We ran transition-state theory on rev-vdW-DF2//r2SCAN+rVV10 (no better than guessing on published processes) on the initial uptake of dicarbonyl(cyclopentadienyl)cobalt with no inhibitor on clean TiN(100) vs. a-SiO$_{2}$ with 4.1 OH/nm² (precursor at 10 Pa) (remark: this method missed its lab check on sticking probabilities; first steps on ideal surfaces, not a film's selectivity; one patch of a glass that a learned potential made; the slab has a lower form; this approach missed its lab check on selectivity; uptake on SiO2 may be too low; uptake on TiN(100) may be too high) and found that its log₁₀ of the uptake-rate ratio of TiN(100) to SiO$_{2}$ at 150 °C is 18.4 and its log₁₀ of the uptake-rate ratio of TiN(100) to SiO$_{2}$ at 250 °C is 15.8.